Computed values

[r²SCAN + T-matrix and Boltzmann transport] 4H-SiC (P63mc), Fe on Si's site, 4H polytype, hexagonal (h) Si site, charge +2, 2 unpaired electrons, no free-carrier scattering, 1e20 defects/cm³, averaged over directions (remark: this method missed its lab check on dopants that give free carriers; the defect's scattering is probably a little low; leaves out scattering by the defect's spin or reorientation): lattice thermal conductivity at 300 K (free paths limited by boundaries to 20 nm) = 24.4 W/(m K), lattice thermal conductivity at 300 K (free paths limited by boundaries to 100 nm) = 52.4 W/(m K), lattice thermal conductivity at 300 K (free paths limited by boundaries to 1000 nm) = 106 W/(m K)
[r²SCAN + T-matrix and Boltzmann transport] gallium arsenide GaAs, Cr_i center, charge +1, 5 unpaired electrons, no free-carrier scattering (remark: this method missed its lab check on dopants that give free carriers; the defect's scattering is probably a little low; leaves out scattering by the defect's spin or reorientation): lattice thermal conductivity at 300 K (1e17 defects/cm³) = 42.5 W/(m K), lattice thermal conductivity at 300 K (1e18 defects/cm³) = 42.1 W/(m K), lattice thermal conductivity at 300 K (1e19 defects/cm³) = 38.4 W/(m K), lattice thermal conductivity at 300 K (1e20 defects/cm³) = 25.0 W/(m K), lattice thermal conductivity at 300 K (1e21 defects/cm³) = 10.6 W/(m K)
[r²SCAN + T-matrix and Boltzmann transport] wurtzite AlN (P63mc), Au on Al's site, neutral, 2 unpaired electrons, averaged over directions (remark: this method missed its lab check; leaves out scattering by the defect's spin or reorientation; rough, as its electronic state depends on the k-points): lattice thermal conductivity at 300 K (1e17 defects/cm³) = 337 W/(m K), lattice thermal conductivity at 300 K (1e18 defects/cm³) = 307 W/(m K), lattice thermal conductivity at 300 K (1e19 defects/cm³) = 231 W/(m K), lattice thermal conductivity at 300 K (1e20 defects/cm³) = 93.7 W/(m K), lattice thermal conductivity at 300 K (1e21 defects/cm³) = 20.4 W/(m K)
[r²SCAN + T-matrix and Boltzmann transport] BN (F-43m), H on N's site, neutral, H relaxed off the site, 1e20 defects/cm³ (remark: this method missed its lab check): lattice thermal conductivity at 300 K (with only the defect's mass change) = 716 W/(m K), lattice thermal conductivity at 300 K (with only the defect's force-constant change) = 285 W/(m K)
[r²SCAN + T-matrix and Boltzmann transport] cubic BAs, Mo_i center, neutral, 1e20 defects/cm³ (remark: this method missed its lab check): lattice thermal conductivity at 300 K (free paths limited by boundaries to 20 nm) = 13.5 W/(m K), lattice thermal conductivity at 300 K (free paths limited by boundaries to 100 nm) = 25.9 W/(m K), lattice thermal conductivity at 300 K (free paths limited by boundaries to 1000 nm) = 40.8 W/(m K)
[HSE06 (partly with r²SCAN force constants) + T-matrix and Boltzmann transport] c-In2O3, Na_i center, charge +1, no free-carrier scattering (remark: the same calculation in r2SCAN missed its lab check on dopants that give free carriers; the defect's scattering is probably a little low): lattice thermal conductivity at 300 K (1e17 defects/cm³) = 12.8 W/(m K), lattice thermal conductivity at 300 K (1e18 defects/cm³) = 12.7 W/(m K), lattice thermal conductivity at 300 K (1e19 defects/cm³) = 12.6 W/(m K), lattice thermal conductivity at 300 K (1e20 defects/cm³) = 11.7 W/(m K), lattice thermal conductivity at 300 K (1e21 defects/cm³) = 8.31 W/(m K)
[r²SCAN + T-matrix and Boltzmann transport] Ge, Sr_Ge center, charge -2, Sr relaxed off the site, like an interstitial beside a vacancy, no free-carrier scattering (remark: this method missed its lab check on dopants that give free carriers; rough, as it's largely extrapolated to long waves; rough, as an atom is too loosely held to be harmonic): lattice thermal conductivity at 300 K (1e21 defects/cm³) = 6.48 W/(m K)
[r²SCAN + T-matrix and Boltzmann transport] ZnInGaO4 (R3m), Mn on Zn's site, ordered model, charge +3, 2 unpaired electrons, no free-carrier scattering, 1e20 defects/cm³, averaged over directions (remark: this method missed its lab check on dopants that give free carriers; leaves out scattering by the defect's spin or reorientation; the real, disordered material conducts heat much less well): lattice thermal conductivity at 300 K (with only the defect's mass change) = 23.8 W/(m K)
[r²SCAN + T-matrix and Boltzmann transport] wurtzite InN (P63mc), interstitial Fe, charge +2, 4 unpaired electrons, no free-carrier scattering, averaged over directions (remark: this method missed its lab check on dopants that give free carriers; the defect's scattering is probably a little low; leaves out scattering by the defect's spin or reorientation): lattice thermal conductivity at 300 K (1e17 defects/cm³) = 117 W/(m K), lattice thermal conductivity at 300 K (1e18 defects/cm³) = 115 W/(m K), lattice thermal conductivity at 300 K (1e19 defects/cm³) = 95.4 W/(m K), lattice thermal conductivity at 300 K (1e20 defects/cm³) = 52.1 W/(m K), lattice thermal conductivity at 300 K (1e21 defects/cm³) = 21.3 W/(m K)
[HSE06 (partly with r²SCAN force constants) + T-matrix and Boltzmann transport] diamond cubic Si (Fd-3m), S on Si's site, neutral, 1e20 defects/cm³ (remark: the same calculation in r2SCAN missed its lab check; rough, as its electronic state depends on the k-points; the force constants are rough): lattice thermal conductivity at 300 K (with only the defect's mass change) = 172 W/(m K), lattice thermal conductivity at 300 K (with only the defect's force-constant change) = 61.7 W/(m K)
[PBEsol (partly with r²SCAN force constants) + T-matrix and Boltzmann transport] zinc telluride ZnTe, Ge_Zn center, neutral (remark: the same calculation in r2SCAN missed its lab check; from a small supercell, whose images affect the defect strongly): lattice thermal conductivity at 300 K (1e17 defects/cm³) = 21.0 W/(m K), lattice thermal conductivity at 300 K (1e18 defects/cm³) = 18.1 W/(m K), lattice thermal conductivity at 300 K (1e19 defects/cm³) = 12.5 W/(m K), lattice thermal conductivity at 300 K (1e20 defects/cm³) = 7.16 W/(m K), lattice thermal conductivity at 300 K (1e21 defects/cm³) = 3.13 W/(m K)
[r²SCAN + T-matrix and Boltzmann transport] gallium antimonide GaSb, Ta_Ga center, neutral, 2 unpaired electrons, 1e20 defects/cm³ (remark: this method missed its lab check; leaves out scattering by the defect's spin or reorientation): lattice thermal conductivity at 300 K (with only the defect's mass change) = 21.8 W/(m K), lattice thermal conductivity at 300 K (with only the defect's force-constant change) = 22.8 W/(m K)
[r²SCAN + T-matrix and Boltzmann transport] alpha-Al2O3, C_O center, neutral, 2 unpaired electrons, averaged over directions (remark: this method missed its lab check; leaves out scattering by the defect's spin or reorientation): lattice thermal conductivity at 300 K (1e17 defects/cm³) = 39.5 W/(m K), lattice thermal conductivity at 300 K (1e18 defects/cm³) = 39.5 W/(m K), lattice thermal conductivity at 300 K (1e19 defects/cm³) = 39.2 W/(m K), lattice thermal conductivity at 300 K (1e20 defects/cm³) = 37.0 W/(m K), lattice thermal conductivity at 300 K (1e21 defects/cm³) = 27.6 W/(m K)